Relaxed structures from a DFT study of the aqueous cleavage of the Ge-Ge bond of Ge(OH)2-Ge on an edge of a ten-atom cage cut from germanium and capped with H, as on a (100) face (a cluster model of germanium) by OH⁻; 3 further explicit waters

They can include metastable forms and fragments. Learned potentials proposed many of the starting structures.

The reactants' complex (10 Ge, 23 H and 6 O atoms, charge -1, singlet), relaxed in B3LYP-D4 in a continuum of water:
39
pbc="F F F"
O -2.412 1.281 -1.136
Ge -0.848 1.081 -0.131
O -0.86 2.515 0.892
Ge -1.099 -1.019 1.117
Ge -1.616 -2.751 -0.525
Ge 0.188 -2.89 -2.166
Ge 2.278 -3.432 -1.027
Ge 2.81 -1.691 0.601
Ge 0.999 -1.575 2.232
Ge 3.068 0.436 -0.567
Ge 1.003 0.997 -1.74
Ge 0.448 -0.764 -3.339
O 1.147 2.411 2.641
O -4.475 1.418 0.733
O 0.298 4.565 -0.307
O -2.707 2.326 2.726
H -2.505 0.555 -1.774
H 0.392 2.431 1.98
H -2.244 -0.898 2.157
H -1.803 -4.127 0.162
H -2.953 -2.422 -1.236
H -0.142 -4.004 -3.198
H 2.159 -4.805 -0.317
H 3.426 -3.564 -2.06
H 4.137 -2.044 1.328
H 1.324 -0.523 3.325
H 0.871 -2.935 2.965
H 3.443 1.561 0.427
H 4.236 0.327 -1.58
H 1.144 2.363 -2.466
H -0.864 -0.402 -4.08
H 1.55 -0.894 -4.42
H 1.203 1.483 2.916
H -3.811 1.337 0.01
H -3.933 1.723 1.496
H -0.152 3.785 0.146
H 0.716 4.173 -1.089
H -2.452 1.566 3.27
H -1.967 2.406 2.034

The products' complex (10 Ge, 23 H and 6 O atoms, charge -1, singlet), relaxed in B3LYP-D4 in a continuum of water:
39
pbc="F F F"
O -3.336 -1.303 0.459
Ge -2.285 0.169 0.749
O -3.613 1.195 1.471
Ge -0.548 -0.247 2.417
Ge 0.175 -2.576 2.36
Ge 1.49 -3.022 0.357
Ge 3.467 -1.595 0.401
Ge 2.785 0.742 0.237
Ge 1.297 1.313 2.085
Ge 1.856 1.149 -1.987
Ge 1.116 -0.898 -3.092
Ge 0.154 -2.613 -1.651
O -1.455 3.421 -0.584
O -1.739 0.849 -0.758
O -2.74 0.096 -3.05
O -2.167 3.561 2.035
H -2.82 -2.012 0.042
H -3.221 2.051 1.754
H -1.2 0.048 3.794
H -1.068 -3.498 2.418
H 1.017 -2.874 3.626
H 1.926 -4.512 0.36
H 4.261 -1.837 1.709
H 4.413 -1.95 -0.773
H 4.044 1.642 0.382
H 2.145 1.342 3.383
H 0.739 2.744 1.895
H 0.728 2.199 -1.953
H 2.984 1.754 -2.863
H 0.13 -0.555 -4.239
H -1.294 -2.244 -1.267
H 0.061 -3.927 -2.469
H -1.544 2.408 -0.678
H -0.52 3.606 -0.757
H 2.362 -1.527 -3.765
H -2.355 0.367 -2.154
H -1.993 -0.294 -3.528
H -1.85 3.577 1.093
H -1.399 3.25 2.539

An intermediate (10 Ge, 23 H and 6 O atoms, charge -1, singlet), relaxed in B3LYP-D4 in a continuum of water:
39
pbc="F F F"
O -2.238 -0.878 1.127
Ge -0.49 0.137 1.432
O 0.913 1.428 1.986
Ge 0.955 -1.846 1.476
Ge 0.197 -3.454 -0.201
Ge 0.144 -2.384 -2.398
Ge 2.409 -1.664 -2.963
Ge 3.181 -0.036 -1.313
Ge 3.212 -1.133 0.871
Ge 1.682 1.892 -1.41
Ge -0.581 1.22 -0.779
Ge -1.327 -0.432 -2.419
O -1.36 0.631 3.009
O -2.857 2.81 2.221
O -0.215 3.886 1.768
O -4.018 0.97 0.411
H -3.359 0.248 0.653
H 1.164 1.27 2.909
H 0.962 -2.511 2.88
H -1.21 -3.998 0.158
H 1.143 -4.681 -0.254
H -0.35 -3.411 -3.455
H 2.431 -1.042 -4.383
H 3.361 -2.888 -3.004
H 4.624 0.412 -1.678
H 3.807 -0.19 1.946
H 4.166 -2.355 0.787
H 2.212 3.036 -0.511
H 1.706 2.437 -2.864
H -1.527 2.447 -0.835
H -2.788 -0.871 -2.145
H -1.318 0.177 -3.846
H -2.107 0.021 3.117
H -3.324 2.321 1.506
H -2.316 2.093 2.632
H 0.243 3.007 1.858
H -1.163 3.649 1.831
H -2.152 -1.501 0.391
H -3.811 1.184 -0.511

An intermediate (10 Ge, 23 H and 6 O atoms, charge -1, singlet), relaxed in B3LYP-D4 in a continuum of water:
39
pbc="F F F"
O 0.614 -2.301 -1.326
Ge 1.422 -0.901 -2.166
O 3.198 -1.181 -2.017
Ge 0.651 1.336 -1.552
Ge -1.779 1.414 -1.31
Ge -2.537 1.027 0.975
Ge -1.455 2.759 2.314
Ge 0.906 2.176 2.52
Ge 1.927 2.302 0.303
Ge 1.062 -0.041 3.545
Ge 0.364 -1.825 1.966
Ge -2.044 -1.206 1.852
O 1.2 -1.314 -3.901
O 3.562 -1.224 0.735
O -1.518 -1.313 -4.431
O -1.995 -2.572 -2.034
H 0.644 -2.187 -0.339
H 3.444 -1.173 -1.061
H 1.037 2.133 -2.828
H -2.19 2.848 -1.736
H -2.433 0.455 -2.329
H -4.073 1.286 0.962
H -2.095 2.841 3.725
H -1.649 4.155 1.665
H 1.632 3.263 3.365
H 2.109 3.795 -0.079
H 3.352 1.694 0.295
H 2.55 -0.208 3.984
H 0.293 0.101 4.898
H 0.164 -2.957 3.071
H -2.84 -2.181 0.926
H -2.845 -1.259 3.194
H 0.244 -1.274 -4.152
H 3.649 -0.299 1.018
H 2.641 -1.462 0.987
H -1.79 -1.732 -3.576
H -1.849 -0.403 -4.369
H -1.058 -2.492 -1.72
H -2.515 -2.083 -1.377
